Formula & Symmetry & Method & Result \\
\hline
Tm2S3 & R-3c & r²SCAN & elongation of the equilibrium crystal shape 1; equilibrium morphology flatness 1.69; Wulff-averaged surface energy 0.60 J/m2; formation energy E_f of 5 nm NPs -2.259 eV per atom \\
Mg2Ir5GeB2 & P4/mbm, tetragonal & r²SCAN & elongation of the equilibrium crystal shape 1.17; equilibrium morphology flatness 1; fractional area of the dominant set of symmetry-equivalent faces on the Wulff polyhedron 45 %; Wulff-averaged surface energy 1.93 J/m2; formation energy E_f of 5 nm NPs -0.344 eV per atom; equilibrium crystal shape (ECS) sphericity Ψ 0.93 \\
Pr2Co2I & P6_3/mmc, hexagonal & r²SCAN & elongation of the equilibrium crystal shape 1; equilibrium morphology flatness 2.27; fractional area of the dominant set of symmetry-equivalent faces on the Wulff polyhedron 49 %; Wulff-averaged surface energy 0.68 J/m2; formation energy E_f of 5 nm NPs -0.428 eV per atom; equilibrium crystal shape (ECS) sphericity Ψ 0.84 \\
PrPS & Pnma & r²SCAN & elongation of the equilibrium crystal shape 1.51; equilibrium morphology flatness 1.15; fractional area of the dominant set of symmetry-equivalent faces on the Wulff polyhedron 36 %; Wulff-averaged surface energy 0.68 J/m2; formation energy E_f of 5 nm NPs -1.661 eV per atom \\